Simulation summary

[r2SCAN+SOC] TlPbI3 (thallium lead iodide) (Cmcm), n-type carriers: highest power factor over relaxation time (300 K) = 6.3 ×10¹⁰ W/(m K² s), highest power factor over relaxation time (600 K) = 13 ×10¹⁰ W/(m K² s), highest power factor over relaxation time (900 K) = 19 ×10¹⁰ W/(m K² s)
[HSE06+SOC] RbBe2F5 (rubidium beryllium fluoride) (C2), n-type carriers: Seebeck coefficient at 300 K (doping 1e+18 per cm³) = -424 μV/K, Seebeck coefficient at 300 K (doping 1e+19 per cm³) = -232 μV/K, Seebeck coefficient at 300 K (doping 1e+20 per cm³) = -79 μV/K
[HSE06+SOC] Sr3CaTe4 (strontium calcium telluride) (Cmmm), valence-band holes: Seebeck coefficient at 600 K (doping 1e+18 per cm³) = 546 μV/K, Seebeck coefficient at 600 K (doping 1e+19 per cm³) = 350 μV/K, Seebeck coefficient at 600 K (doping 1e+20 per cm³) = 167 μV/K, Seebeck coefficient at 600 K (doping 1e+21 per cm³) = 52 μV/K
[r2SCAN+rVV10] Y2SnTe4 (yttrium tin telluride) (C2/m): rms displacement at 298 K (Te, a) = 0.117 Å, rms displacement at 298 K (Te, b) = 0.109 Å, rms displacement at 298 K (Te, c) = 0.111 Å
[r²SCAN] Ruddlesden–Popper Ta2SrK2O7: nearest neighbours (Ta–O) = 1.85 Å, nearest neighbours (K–O) = 2.72 Å, nearest neighbours (Sr–O) = 2.76 Å
[r²SCAN] AgGaGeO4 (I-4), at 300 K: median free path (heat carriers) = 17 nm, median speed (heat carriers) = 1.8 km/s, median lifetime (heat carriers) = 9.7 ps
[r²SCAN] Bi2LuO4I (P4/mmm): electronic permittivity = 5.96, ionic permittivity = 18.3, refractive index = 2.44, birefringence = 0.158, reflectance below the gap = 0.175, electronic polarisability = 21.6 Å³ per formula unit
[r2SCAN+rVV10] CrAsS3 (Pnma), at 600 K: lattice thermal conductivity (a) = 1.2 W/(m K), lattice thermal conductivity (b) = 7.3 W/(m K), lattice thermal conductivity (c) = 0.83 W/(m K)
[r2SCAN+U] double perovskite MnCoY2O6, at 300 K: median free path (heat carriers) = 47 nm, median speed (heat carriers) = 3.5 km/s, median lifetime (heat carriers) = 10 ps
[r²SCAN] LaSeF (P-6m2): rms displacement along one axis at 298 K (La) = 0.078 Å, rms displacement along one axis at 298 K (Se) = 0.087 Å, rms displacement along one axis at 298 K (F) = 0.098 Å
[r²SCAN] SrCaAg2P2 (P-3m1): hole Frohlich coupling = 0.522, hole polaron binding = 13 meV, hole polaron mass = 0.19 m_e, mean longitudinal polar phonon = 25 meV
[r2SCAN and r2SCAN+rVV10] BSeF (R3m) (remark: signs depend on the cell's orientation): Pockels coefficient (r51) = 1.54 pm/V, Pockels coefficient (r33) = 0.97 pm/V, Pockels coefficient (r22) = 0.72 pm/V, Pockels coefficient (r13) = 0.43 pm/V
[r2SCAN+U and HSE06] FeGeSbO6 (P42nm) (remark: signs depend on the cell's orientation): piezoelectric stress coefficient (e15) = 0.08 C/m², piezoelectric stress coefficient (e31) = 0.04 C/m², piezoelectric stress coefficient (e33) = -0.03 C/m²
[r²SCAN] ZnSnO2 (zinc tin oxide) (C2/m), at 300 K: lattice thermal conductivity within one 100 nm grain (a) = 0.73 W/(m K), lattice thermal conductivity within one 100 nm grain (b) = 2.9 W/(m K), lattice thermal conductivity within one 100 nm grain (c) = 1.1 W/(m K)
[r2SCAN+SOC] 3C-SiC (F-43m), n-type carriers: Seebeck coefficient at 900 K (doping 1e+18 per cm³) = -585 μV/K, Seebeck coefficient at 900 K (doping 1e+19 per cm³) = -387 μV/K, Seebeck coefficient at 900 K (doping 1e+20 per cm³) = -198 μV/K, Seebeck coefficient at 900 K (doping 1e+21 per cm³) = -62 μV/K
[HSE06+SOC] La3Ga2AlO9 (lanthanum gallium aluminum oxide) (P-3m1), n-type carriers: Seebeck coefficient at 300 K (doping 1e+18 per cm³) = -460 μV/K, Seebeck coefficient at 300 K (doping 1e+19 per cm³) = -265 μV/K, Seebeck coefficient at 300 K (doping 1e+20 per cm³) = -98 μV/K, Seebeck coefficient at 300 K (doping 1e+21 per cm³) = -18 μV/K